First-principles data

According to DFT-r2SCAN, ZnAs in Pbca, No. 61 (remark: without LO-TO splitting) has a highest phonon wavenumber at q = 0 (without LO–TO splitting) of 260 1/cm.

At the DFT-r2SCAN level, Y(HCO2)3 in R3m (remark: without LO-TO splitting) shows a highest phonon wavenumber at q = 0 (without LO–TO splitting) of 3068 1/cm.